Simulation summary

Calculations on the Sc_Hf-S_O associate in monoclinic HfO2 (P21/c, #14) with DFT-r2SCAN (remark: S_O–Sc_Hf(+5) may not be converged; a level of S_O–Sc_Hf may be missing) yield a metastable transition level above valence band (+5/+4) of 0.90 eV. Calculations on the V_O-N_O associate in monoclinic ZrO2 (P21/c, #14) with DFT-HSE06 yield a metastable transition level above valence band (+2/+1) of 1.15 eV and a metastable transition level below conduction band (+2/+1) of 4.06 eV. With DFT-r2SCAN, we obtain for the W_Hf-Sr_Hf associate in monoclinic ordered Hf0.5Zr0.5O2 (Pc, #7) (ordered arrangement of the alloy atoms) a metastable transition level above valence band (+1/0) of 0.15 eV and a metastable transition level above valence band (-3/-4) of 4.29 eV. With DFT-r2SCAN, we obtain for a Na_i center in alpha-quartz SiO2 (P3221, #154) (remark: the host may rearrange around Na_i(-1)) a metastable transition level above valence band (0/-1) of 5.37 eV. With DFT-HSE06, we obtain for F on O's site next to Mg on Al's site in α-Al2O3 (R-3c) a metastable transition level above valence band (-1/-2) of 7.41 eV and a metastable transition level below conduction band (-1/-2) of 0.70 eV. With DFT-HSE06, we obtain for S on O's site next to interstitial Li in beta-Ga2O3 (C2/m) a metastable transition level above valence band (+4/+3) of 0.30 eV, a metastable transition level below conduction band (+4/+3) of 3.88 eV, a metastable transition level above valence band (+3/+2) of 1.85 eV, a metastable transition level below conduction band (+3/+2) of 2.34 eV, a metastable transition level above valence band (+2/+1) of 0.77 eV and a metastable transition level below conduction band (+2/+1) of 3.42 eV.